{"formula": "amorphous HfO2 bearing 6.7 OH groups per square nanometer", "case": "Al atom (bonded to H and 2 C, and to O of the surface) of intact adsorbed AlHMe2, adsorbed at a surface density of 0.84 × 10¹⁴ per cm²", "xc": "r2SCAN+rVV10", "remark": "one small patch, and a learned potential made the glass", "bond length Al-H [Å]": 1.66, "bond length Al-C [Å]": 1.97, "bond length Al-O (to the surface) [Å]": 1.84, "height above the adsorbate-free surface's top heavy atom [Å]": -0.9}